Compound, Space group, Method, Remark, Formation enthalpy [eV/atom]
HfV2C3, P-3m1, vdW-DF2, doubtful: it includes the strain energy of another functional's geometry, -0.6
In2STe2, #44, PBEsol, -, -0.3
Ba2Sr2Ag4Sb3As, #8, r2SCAN, -, -0.9
NbRh3Al2, #123, r2SCAN, -, -1.0
Rh3Sn, Pm-3m, SevenNet-0 (machine-learned potential), -, -0.3
Ni4Ga4SiGe, #12, HSE06, -, -0.4
gadolinium orthogallate (GdGaO3), #12, HSE06, -, -2.6
Ta3Nb5Au2, #38, r2SCAN, -, -0.1
Ca2Pd3Si, #166, MACE-MPA-0 (machine-learned potential), -, -0.8
ScCdNi4, #216, r2SCAN+rVV10, -, -0.4
VWRh6, #123, r2SCAN+SOC, -, -0.3
SnGe3, #8, vdW-DF3-opt2, -, 0.0
TaIn2F8, #12, r2SCAN, doubtful: it includes the strain energy of another functional's geometry, -2.9
YInSbAsO8, #119, PBEsol, -, -1.9
Mo4C3, #139, r2SCAN+D3(BJ), -, 0.0
TaCo2Ni, #123, PBEsol, -, -0.3
Ag2CaCl4, #12, vdW-DF3-opt2, -, -1.4
SrNi2P2, I4/mmm, r2SCAN, -, -0.9
Ti2HgI4, #12, r2SCAN, -, -0.8
Ba2PdCuAl6, #166, PET-OMat-S (machine-learned potential), -, -0.3
Na3Ag3Sb2, #166, HSE06, -, -0.3
NaIrTe2, #194, vdW-DF3-opt2, -, -0.4
K2Ag4BiAs, #25, AM05+SOC, doubtful: it includes the strain energy of another functional's geometry, -0.1
HfGeS4, I41/a, SevenNet-l3i5 (machine-learned potential), -, -0.8